{"formula": "monoclinic HfO₂", "sg": "#14", "case": "Sr on the Hf site (Sr_Hf), net spin moment: 1 μB for charge +1, 0 μB for charge 0, metastable defect configuration for charge 0", "xc": "HISS", "remark": "the host also self-traps holes; such values missed their lab check", "E_abs for hole photoemission to the valence band from q = +1 (vertical) [eV]": 2.67}